Ca3SSi (No. 74) / DFT (r2SCAN) / bulk modulus B: 41 GPa
Mo3Ta5 (No. 12) / PET-MAD-S 1.6 (machine-learned potential) / bulk modulus B: 167 GPa
BaCa2Se4Zn (No. 63) / MACE-MPA-0 (machine-learned potential) / bulk modulus B: 44 GPa
Ca2O6PdPt (No. 149) / DFT (PBEsol) / bulk modulus B: 106 GPa
CsTiTeSe (Cc) / DFT (PBEsol) / bulk modulus B: 13 GPa
Cd3SSeTe (No. 9) / Stillinger-Weber (force field) / bulk modulus B: 51 GPa
Pb6S5 (No. 12) / DFT (r2SCAN) / bulk modulus B: 46 GPa
Al2STe (No. 123) / vdW-DF-cx / bulk modulus B: 63 GPa
Ga5Rh2 (No. 15) / PET-OMAD-S (machine-learned potential) / bulk modulus B: 114 GPa
Au2GaSr (No. 194) / PET-OMAD-S (machine-learned potential) / bulk modulus B: 56 GPa
Bi2CaNbO8 (No. 65) / DFT (PBEsol) / bulk modulus B: 139 GPa
GdPd2SiGe (Cmcm) / DFT (r2SCAN) / bulk modulus B: 128 GPa